{"formula": "GaN(10-10) (bare)", "case": "band of the antisymmetric deformation of CH3 bonded to N (the higher in wavenumber of 2 such; 2 modes per cell) at the reacting site after the step SiMe3(NMe2) → SiMe3* + NMe2*, 1.0 nm² cell", "xc": "DFT (PBEsol)", "remark": "not checked against measurements; the product may have lower forms", "infrared band strength per cell for out-of-plane polarisation [km/mol]": 1.3}